compound; symmetry; system; method; DOS near EF (about ±0.4 eV) [states/eV per atom]
tetragonal NiCuYBaO5; P4mm; neutral Y vacancy, 36 atoms per supercell; N12; 0.449